La-Ce-Pt-In compound LaCePt8In2 (P-4m2) by DFT (r2SCAN) => near-Fermi-level density of states (DOS, window half-width ≈ 0.4 eV) 0.958 states/eV per atom, enthalpy of mixing ΔH_mix from the F-43m end members CePt4In and LaPt4In 2.778 meV atom⁻¹
MgCd3ZnS3Se2 (Cm) by PET-OMAD-S (machine-learned potential) => formation energy from the elements -0.76 eV atom⁻¹
V-Cr-Pd compound VCrPd6 (P4/mmm), Cd_Pd center (next to 4 Cr and 8 Pd), 1 out of 24 by PBEsol+DMFT => largest paramagnetic-state d-shell local moment at long times 4.204 μ_B, maximum equal-time d-shell moment 4.312 μ_B
zirconium tantalum carbide ZrTa4C5 (I4/mmm), W_Ta center (site 2 of 2), 1 out of 20 by hybrid DFT (HSE06) => near-Fermi-level density of states (DOS, window half-width ≈ 0.4 eV) 0.244 states/eV per atom